Simulation summary

## H4MnO2Cl2 (C2/m), -3% strain applied along the [001] axis
LDA+U results
remark: not the ground state
computed E_gap: 3.6 eV

## AgInSe2 (R-3m)
r2SCAN meta-GGA results
lattice parameter a: 3.965 Å
cell length c: 19.89 Å
density: 7.001 g/cm3
avg. NN distance rNN: 2.806 Å
observed: a = 3.947, c = 19.884 Å (α-NaFeO2 type, 300 K, high-pressure phase, metastable at 1 bar); AgInSe2 (chalcopyrite, I-42d): density 5.81 g/cm³ (X-ray)

## RbAgSiF6 (P312)
DFT-LDA results
remark: doubtful
hole effective mass (harmonic mean over directions): 7.090 m_e

## Sc4PtAg3 (P4/mmm)
DFT (PBEsol) results
frequency of the lowest Γ-point optical mode (negative values denote imaginary frequencies): 55.62 cm-1

## NbMo2C2 (R-3m)
SevenNet-l3i5 (machine-learned potential) results
remark: without LO-TO splitting
highest-frequency Γ mode without LO–TO splitting: 602 cm-1

## Pd3NiSn2Sb6 (R-3), ε_biax = +0.5% in the (10-10) plane
DFT (PBEsol) results
cell volume per atom: 22 Å^3/atom

## Ta2RuN3 (P-6)
DFT (PBEsol) results
DOS within ~0.2 eV of EF: 0.639 states/eV per atom

## LaNiO2 (R-3m), at the lattice parameters of GdNiO2
DFT (PBEsol) results
magnetic moment: 0.2 μB per atom

## C4H4TlI3N2 (P-1), uniaxially strained by +1.5% along [010], zero transverse strain
PBE0+SOC results
computed direct band gap: 3.450 eV

## Fr4K2ICl5 (P-3m1), under an applied pressure of 6 GPa
r2SCAN meta-GGA results
hole effective mass (harmonic mean over directions): 1.044 m_e

## IrCo3 (Imm2), +1.6% biaxial strain in the (001) plane
AM05 results
DOS within ~0.2 eV of EF: 1.084 states/eV per atom
mean magnitude of the group velocity on the Fermi surface: 2.791 10⁵ m/s
spin polarisation of the electronic states near the Fermi level: -25.17 %
maximum local spin moment: 1.684 μB

## C14Cl8S2 (P21/c)
r2SCAN+D3(BJ) results
effective mass of electrons: 1.82 m_e

## Al4Co (Cmmm)
DFT-LDA results
computed E_gap: 0.0 eV

## CuNbO3 (P21/c), ε_biax = +0.8% in the (100) plane
HSE06 hybrid DFT results
strong-absorption edge at α = 10 × 10⁴ cm⁻¹: 2.275 eV
reflectance (589 nm): 29.35 %
index of refraction at 589 nm: 3.358
optical constant k at λ = 589 nm: 0.143
index of refraction at 193 nm: 2.602
optical constant k at λ = 193 nm: 1.169

## MgLaFe2Sb2 (P-3m1)
DFT (PBEsol) results
density: 7.178 g/cm3
avg. NN distance rNN: 2.728 Å
lattice parameter a: 4.386 Å
mean bond length between the Fe site and its 7 nearest neighbours: 2.656 Å

## CSe2 (Pa-3), under an applied pressure of 1 GPa
MS-PBEl results
effective mass of electrons: 1.65 m_e

## BaCaCu8P4 (C2/m)
DFT (PBEsol) results
DOS within ~0.4 eV of EF: 0.352 states/eV per atom

## WRu (Pm-3m)
r2SCAN meta-GGA results
DOS within ~0.2 eV of EF: 1.095 states/eV per atom
mean magnitude of the group velocity on the Fermi surface: 4.969 10⁵ m/s
spin polarisation of the electronic states near the Fermi level: 30.89 %
maximum local spin moment: 0.769 μB

## Mo3Rh2Ni (P-6m2)
PET-OMat-S (machine-learned potential) results
remark: without LO-TO splitting
highest-frequency Γ mode without LO–TO splitting: 238 cm-1

## HgPbSe2 (P-4m2)
DFT (PBEsol) results
computed E_gap: 0.6 eV

## half-Heusler MgCuSb (F-43m)
DFT-LDA results
frequency of the lowest Γ-point optical mode (negative values denote imaginary frequencies): 176.0 cm-1

## H4NiO2F2 (C2/m)
RPA@r2SCAN results
formation energy: -1.4 eV/atom

## LaRu2FeO6 (R3), ε_biax = +2.4% in the (0001) plane
DFT (PBEsol) results
DOS within ~0.2 eV of EF: 0.599 states/eV per atom
spin polarisation of the electronic states near the Fermi level: 52.55 %
maximum local spin moment: 3.618 μB

## Ca2RuCoSn4 (Amm2), ε_biax = +1.5% in the (001) plane
DFT (PBEsol) results
remark: doubtful
DOS within ~0.2 eV of EF: 0.526 states/eV per atom

## ordered Ge0.25Si0.75 (P-4m2)
HSE06@PBE results
computed direct band gap: 1.191 eV

## CdHg2Zn2S5 (C2221)
PET-OMAD-S (machine-learned potential) results
remark: without LO-TO splitting
highest-frequency Γ mode without LO–TO splitting: 318 cm-1

## HfTi7O16 (P1), +2% uniaxial strain along [001], other dimensions held
DFT-LDA results
computed direct band gap: 2.308 eV

## ZrSiO4 (I41/amd), -1% biaxial strain in the (110) plane
HSEsol results
computed E_gap: 6.5 eV
observed: unstrained ZrSiO4 (body-centred tetragonal, I41/amd): band gap 6.5 eV (approximate experimental value)

## La3TiO4Cl5 (Pnma)
HSE06 hybrid DFT results
effective mass of electrons: 2.05 m_e

## Sc3As2Se (P-3m1)
DFT (PBEsol) results
DOS within ~0.2 eV of EF: 0.285 states/eV per atom

## PbMgSn2Se4 (Cmmm)
DFT (PBEsol) results
VRH shear modulus G: 28.15 GPa
Young's modulus (Voigt–Reuss–Hill average): 72.52 GPa
VRH Poisson's ratio: 0.288
vL (polycrystal): 3.840 km s⁻¹
polycrystalline shear wave velocity: 2.095 km s⁻¹
Debye temperature from elastic wave velocities: 236.7 K

## ScNbMn2 (P4/mmm)
DFT (PBEsol) results
computed E_gap: 0.0 eV